Calculated properties

Compound, Case, Functional, Remark, Length of the new Cl-Zr bond in the product [Å]
fluorinated (-111) surface of monoclinic ZrO2 with 18.0 F atoms per nm², "ligand transfer F* + SiCl(CH3)3 → Cl* + SiF(CH3)3, which hands Cl to a top Zr atom (originally bonded to 5 F and 3 O), cell area 1.33 nm²", r²SCAN+rVV10, "other bonds change too; the product has a lower form; the starting site has a lower form; the surface is metastable, as it has a lower form", 2.60